Computed values

AM05 predicts that CsRbH2 [#123] has a hole mass (harmonic mean over directions) of 0.467 m_e, a shear modulus (Hill average) of 8.70 GPa, a Young's modulus (Hill average) of 21.09 GPa, an elastic constant C11 of 43.04 GPa and an elastic constant C12 of -3.50 GPa.
r2SCAN predicts that Cs3RhH6 [#225] has a calculated smallest direct gap of 3.100 eV.
r2SCAN+rVV10 predicts that ReNb2S3Se3 [#156] has a calculated band gap of 0.00 eV.
r2SCAN gives sodium antimonate [#63] (uniaxial strain ∥ [010]: -1%) a longest distance from Sb to its first shell of neighbours of 1.983 Å and a mean transverse strain of 0.205 %.
BEEF-vdW gives BaSiN2O8 [C2/m] a calculated band gap of 4.04 eV.
HSE06 gives 6H-zinc sulphide (uniaxial strain ∥ [11-20]: +1.5%) a lattice constant a of 3.828 Å, a lattice constant c of 18.73 Å, a density of 4.042 g/cm³, a mean distance to the nearest neighbour of 2.347 Å, a shortest distance from S to its first shell of neighbours of 2.347 Å and a longest distance from S to its first shell of neighbours of 2.356 Å. Experiment gives unstrained ZnS (6H, P63mc) a = 3.82, c = 18.71 Å and a density of 4.099 g/cm³.
TASK gives changchengite (IrBiS) (uniaxial strain ∥ [001]: -2.4%) a mean electron effective mass of 0.40 m_e.
PET-OMAD-S (machine-learned potential) gives PdAlCl6 [#2] a shear modulus (Hill average) of 23.20 GPa, a Young's modulus (Hill average) of 57.48 GPa, a Poisson's ratio (Hill average) of 0.239, a longitudinal speed of sound in a polycrystal of 4.382 km/s, a transverse speed of sound in a polycrystal of 2.567 km/s and an elastic Debye temperature of 310.1 K.
PBEsol predicts that InGa5P2Sb4 [#156] has a formation energy of -0.10 eV/atom.
PBEsol gives Mg2Pb5S5Se2 [#8] a hole mass (harmonic mean over directions) of 0.255 m_e and a median energy of the optical transitions of 3.224 eV.
PBEsol gives B3AlSb4 [#38] a volume of 20.7 Å³/atom.
r2SCAN+D3(BJ) predicts that GaBr2I [#12] (at a pressure of 4 GPa) has a lattice constant a of 11.81 Å, a lattice constant b of 6.973 Å, a lattice constant c of 7.018 Å, a density of 4.917 g/cm³, a mean distance to the nearest neighbour of 2.348 Å and a shortest distance from Ga to its first shell of neighbours of 2.257 Å.